Computed values

[r²SCAN] Ag1 Mg2 (I4/mmm) (remark: doubtful: the k-mesh, or the interpolation on it, may be too coarse): lattice constant a = 3.375 Å, lattice constant c = 10.13 Å
[PBE] InGa15Sb16 (I-43m): lattice constant a = 12.49 Å
[r²SCAN] Sc2GaN3 (Cmc21), Cd substituting for Sc, 1 in 12: lattice constant a = 10.71 Å, lattice constant b = 6.189 Å, lattice constant c = 4.635 Å, mean distance from the doped site to its 5 nearest neighbours = 2.328 Å, change in volume per atom = 1.172 %
[PBE] NiTi martensite, Ag atom occupying a Ni lattice site (AgNi), 25% Ag doping, -1.5% biaxial strain in the (010) plane: lattice constant a = 2.883 Å, lattice constant b = 4.319 Å, lattice constant c = 4.849 Å, mean distance from the doped site to its 11 nearest neighbours = 2.703 Å, change in volume per atom = 5.721 %
[PBE] MgZnSn2O6 (R3), In substituting for Sn (site 2 of 2), 1 in 8: lattice constant a = 5.356 Å, lattice constant c = 14.29 Å, mean distance from the doped site to its 6 nearest neighbours = 2.207 Å, change in volume per atom = 0.150 %
[PBE] C4 Ge3 Sn1 (Pm), Al atom occupying a Ge lattice site (AlGe) (site 1 of 3), 1 in every 12 substituted: lattice constant a = 5.769 Å, lattice constant b = 3.332 Å, lattice constant c = 6.034 Å, mean distance from the doped site to its 3 nearest neighbours = 2.025 Å, change in volume per atom = 0.124 %
[PBE] L10-ordered IrMn, Co atom occupying a Mn lattice site (CoMn), 1 in every 16 substituted: lattice constant a = 2.708 Å, lattice constant c = 3.609 Å, mean distance from the doped site to its 12 nearest neighbours = 2.653 Å, change in volume per atom = -0.343 %
[PBEsol] Cd1 S5 Zn4 (I-4m2), Li atom occupying a Zn lattice site (LiZn) (site 1 of 2), 25% Li doping: lattice constant a = 3.749 Å, lattice constant c = 29.07 Å, mean distance from the doped site to its 4 nearest neighbours = 2.438 Å, change in volume per atom = 0.719 %
[PBE] ZrTiSi2 (Pmn21): lattice constant a = 3.727 Å, lattice constant b = 6.772 Å, lattice constant c = 5.184 Å
[PBEsol] Nb1 O6 Ru1 Sr2 (I4/m): lattice constant a = 5.572 Å, lattice constant c = 7.945 Å
[PBEsol] Hf1 O8 Si1 Sn2 (Cmm2), Ge atom occupying a Sn lattice site (GeSn) (site 1 of 2), 1 in every 8 substituted: lattice constant a = 6.519 Å, lattice constant b = 6.559 Å, lattice constant c = 6.129 Å, mean distance from the doped site to its 6 nearest neighbours = 1.950 Å, change in volume per atom = -1.435 %
[r²SCAN] Mg1 O3 Zn2 (P3m1), N atom occupying an O lattice site (NO) (next to 3 Mg and 1 Zn), 16.7% N doping: lattice constant a = 3.222 Å, lattice constant c = 8.030 Å, mean distance from the doped site to its 4 nearest neighbours = 2.023 Å, change in volume per atom = 1.567 %
[PBEsol] Pb4 S2 Se5 Sn3 (C2), Bi atom occupying a Sn lattice site (BiSn) (next to 6 Se), 1 in every 6 substituted: lattice constant a = 7.356 Å, lattice constant b = 29.44 Å, lattice constant c = 4.264 Å, mean distance from the doped site to its 6 nearest neighbours = 2.972 Å, change in volume per atom = 0.613 %
[PBE] La2 Lu1 O6 Y1 (P3m1): lattice constant a = 3.798 Å, lattice constant c = 12.06 Å, density = 7.029 g/cm³, mean distance to the nearest neighbour = 2.316 Å, shortest distance between two atoms = 2.180 Å
[PBEsol] Au1 F3 Mg1 (Pm-3m): lattice constant a = 3.930 Å, density = 7.613 g/cm³, mean distance to the nearest neighbour = 2.128 Å, mean distance from Au to its 12 nearest neighbours = 2.779 Å
[PBEsol] C1 N1 Nb1 Ti1 (P4/mmm): lattice constant a = 3.074 Å, lattice constant c = 4.326 Å, density = 6.773 g/cm³, mean distance to the nearest neighbour = 2.163 Å, shortest distance between two atoms = 2.163 Å